Simulation summary

* Ir₃RuSe₈ (space group R3̄, #148): r²SCAN ΔE_f -0.35 eV per atom
* Hf5In3 (space group Cmmm): HSE electronic DOS in a window of about ±0.2 eV centered on the Fermi energy 0.572 states/eV per atom
* CrC (space group I4₁/amd, #141), fixed CrB cell: TASK (remark: doubtful: a control may not isolate what it is meant to, or may not be quite as described) total magnetic moment per atom 0.96 μB/atom
* Y₂Co₄In₃ (space group P3̄m1, #164): DFT-LDA total magnetic moment per atom 0.34 μB/atom
* Sn₂SBr₂ (space group R3̄m, #166): rev-vdW-DF2 hole conductivity effective mass (directional harmonic mean) 0.361 mₑ, arithmetic mean of the Voigt and Reuss shear moduli 11.85 GPa, Young's modulus E in the Hill approximation 30.44 GPa, c11 49.35 GPa, c12 15.91 GPa
* LaCrO₄ (space group C2/c, #15): GGA-PBEsol (remark: doubtful: it relaxed to a cell whose proportions differ from the given one's by over 8%) volume per atom 13.1 A^3/atom
* MgPb₂ZnS₄ (space group I4̄, #82), under an applied pressure of 4 GPa: GGA-PBEsol m_e* 0.39 mₑ
* Ag4SnSb (space group P4mm): HSE calculated band gap 0.00 eV
* In2Sc3GaN6 (space group Pm): GW (G0W0 from r2SCAN) calculated E_g (direct) 2.567 eV
* Hf₃PdCoCuAl₃ (space group P6̄, #174): BEEF-vdW ΔE_f -0.56 eV per atom
* Sc4SiSe2S (space group Pmmm): HSE electronic DOS in a window of about ±0.4 eV centered on the Fermi energy 0.321 states/eV per atom
* Ca2BiNbO6 (space group C2/m), -3% uniaxial strain along [010], other dimensions held: HSE calculated E_g (direct) 3.108 eV, hole conductivity effective mass (directional harmonic mean) 0.510 mₑ, strain energy per atom 9.759 meV atom⁻¹, longitudinal stress in uniaxial tension (+) or compression (−) -7.188 GPa
* Rb₃SbO₄ (space group Imm2, #44): HLE16 (remark: doubtful) hole conductivity effective mass (directional harmonic mean) 5.408 mₑ
* Y₃HfO (space group Pm3̄m, #221): r²SCAN mass density 6.812 g/cm^3, average nearest-neighbor distance 2.613 angstrom, cell parameter a 4.826 angstrom, avg. NN distance at the Hf site (12 neighbors) 3.413 angstrom
* K₄NaLiB₂P₄ (space group Cm, #8), under an applied pressure of 3 GPa: r2SCANh calculated band gap 2.66 eV
* CrMoO₃ (space group R3̄c, #167): r²SCAN volume per atom 11.4 A^3/atom
* Ag₂ZnI₄ (space group Aem2, #39): TASK calculated band gap 2.67 eV
* Zr₂Pd₂InP (space group I4̄2d, #122), +2.25% (100) biaxial strain: WC lowest photon energy hν with α ≥ 10 μm⁻¹ 1.136 eV, spectral reflectance at 589 nm 52.47 %, index of refraction n for 589 nm light 4.576, optical constant k at λ = 589 nm 2.723, index of refraction n for 193 nm light 1.436, optical constant k at λ = 193 nm 2.717
* V₄Fe₅Ge (space group P4/mmm, #123): GGA-PBEsol (remark: doubtful) spectral reflectance at 589 nm 62.51 %
* Ni₃Sn₄ (space group C2/m, #12), ε_[100] = -1.2%, uniaxial: SevenNet-l3i5 (machine-learned potential) strain energy per atom 0.628 meV atom⁻¹, longitudinal stress in uniaxial tension (+) or compression (−) -0.920 GPa
* CoV₃P₄ (space group Pm, #6): PET-OMat-S (machine-learned potential) (remark: without LO-TO splitting) ω_max(Γ) 430 cm^-1
* Li₉BiSb₂ (space group Immm, #71), +0.75% (001) biaxial strain: GGA-PBEsol hole conductivity effective mass (directional harmonic mean) 0.259 mₑ, strain energy per atom 0.537 meV atom⁻¹, mean biaxial stress (tension positive) 0.645 GPa
* V2Mn4GeSi (space group P4/mmm), P4/mmm order with 33% unlike pairs: HISS calculated band gap 0.00 eV
* Ge₃Si₆C₅ (space group R3m, #160), under an applied pressure of 3 GPa: r2SCAN+rVV10 volume per atom 12.5 A^3/atom